Computed values

r2SCAN gives Cs2LiTlF6 (Fm-3m) an electronic permittivity of 2.50, a lowest optical vibration at Γ of 81 cm⁻¹ and a highest vibration at Γ, with the longitudinal shift of 431 cm⁻¹.

r2SCAN predicts that Tl3GaF6 (Fm-3m, #225) has an electronic permittivity of 3.15, a lowest optical vibration at Γ of -87 cm⁻¹ and a highest vibration at Γ, with the longitudinal shift of 547 cm⁻¹.